DFT results

We ran WC on PtFe2Nb (space group P4/mmm, #123) and found that its magnetic moment per atom is 0.7 μB per atom.

We ran MACE-MPA-0 (machine-learned potential) on CuAgAl2O4 (space group R-3m) (1 + 1 superlattice) and found that its compression modulus is 163 GPa.

We ran PBEsol+DMFT on AlNiRuCo (space group P4/mmm, #123) (superlattice period 2 + 2) and found that its largest lasting magnetic moment of any d shell in the paramagnetic regime is 0.578 μB, its highest instantaneous on-site magnetic moment of the d electrons is 1.497 μB and its mass enhancement m*/m is 1.844.

When PdHf4 (space group I4/mmm, #139) is calculated with DFT (r2SCAN), the average volume per atom is 21 Å³/atom.